Computed values

AMSET (on r²SCAN's bands) gives ordered W0.25Mo0.75Se2 (No. 187) a μ_e in the photovoltaic cell of 1132.8 cm2/V·s and a hole mobility in the cell of 375.4 cm2/V·s.

DFT-PBEsol gives AuRh2La2 (No. 65) (compare: elements) a band gap calculated with the PBEsol functional of 0.00 eV.

r²SCANh gives Sc3AlO6 (R-3) a volume per atom of 10.9 Å3/atom.

DFT-r2SCAN gives La2SiO2 (No. 139) (spin polarisation off) an E_form of -2.48 eV atom⁻¹.